Simulation summary

Hf5SiN8 (R-3m, #166), at 5 gigapascals by PBEsol -> volume 11.9 Å³ per atom
CaGa2 (P6/mmm, #191) by PET-OMat-S (machine-learned potential) (remark: doubtful: it relaxed to a cell whose proportions differ from the given one's by over 8%) -> volume 23.7 Å³ per atom
ZrSi3O8 (Fmm2, #42), uniaxial [001] strain of -1% by rigid-ion Morse (force field) -> volume 21.1 Å³ per atom
Pb4Zn2SeTe5 (Pm, #6) by PBE -> volume 34.6 Å³ per atom